VNb2TaC4 in No. 160, uniaxially strained by +0.5% along [0001]
functional: DFT (PBE)
electronic DOS in a window of about ±0.2 eV centered on the Fermi energy: 0.406 states/eV per atom
E(ε) − E(0): 0.340 meV/atom
uniaxial stress (tension positive): 2.178 GPa